Calculated properties

TaSi4C5 in P3m1, Sb substituting for Ta, 1 in 4
functional: optB88-vdW
density of states within about 0.4 eV of the Fermi energy: 0.206 states/eV per atom

glaserite-type V2ScK3O8
functional: HSE06
calculated width of the largest electronic gap close to EF: 4.820 eV
calculated HOMO-LUMO gap: 4.820 eV

V3Mg2O8 in C2/m, monoclinic, (100) facet, 14.6 Å thin film
functional: PBEsol
γ_surf: 1.2 J/m2

ordered Zr0.5Ti0.5Zn2Al5 in P-1, triclinic
functional: PET-OMAD-S (machine-learned potential)
remark: doubtful
GH: 34.59 GPa
polycrystalline Young's modulus (Hill): 90.44 GPa
maximum zone-centre vibrational frequency of the computational cell: 358.5 cm⁻¹
mixing energy relative to TiZn2Al5 and ZrZn2Al5 in the C2/m structure: 5.822 meV atom⁻¹
polycrystalline Poisson's ratio ν (Hill average): 0.307
isotropic aggregate VP: 5.354 km/s